Calculated properties

According to r2SCAN molecular dynamics, the recoil ejection of SiF3 from the surface of initially bare Si(100), with buckled dimers (p(2×2)), then modified (added F: 13.5 per nm²) (kick along the outward normal to the group SiF3 as a whole, which has 1 Si-Si bond to the surface and whose Si lies 1.24 Å below the highest atom, 1.18 nm² cell at 0 K, one trajectory after a recoil of 4.865 eV) has a magnetisation integrated within the SiF3 group's atomic spheres at t = 16.03 fs of 0.00 Bohr magnetons, a magnetisation integrated within the SiF3 group's atomic spheres at t = 35.89 fs of 0.00 Bohr magnetons, a magnetisation integrated within the SiF3 group's atomic spheres at t = 55.22 fs of 0.00 Bohr magnetons, a magnetisation integrated within the SiF3 group's atomic spheres at t = 84.64 fs of 0.00 Bohr magnetons, a magnetisation integrated within the SiF3 group's atomic spheres at t = 130.41 fs of 0.39 Bohr magnetons and a magnetisation integrated within the SiF3 group's atomic spheres at t = 195.79 fs of 0.47 Bohr magnetons.